{"formula": "SrClBr", "sg": "R-3m", "case": "(11-20)-plane biaxial strain: -0.5%", "xc": "r²SCAN", "volume [Å³/atom]": 31.1}
{"formula": "Ti5Cu", "sg": "P4/mmm", "xc": "LDA", "volume [Å³/atom]": 15.1}
{"formula": "LiSeS7", "sg": "Cm", "xc": "vdW-DF2", "volume [Å³/atom]": 24.3}
{"formula": "ScAl2N3", "sg": "I-4m2", "case": "at 2.5 GPa", "xc": "r²SCAN", "volume [Å³/atom]": 11.5}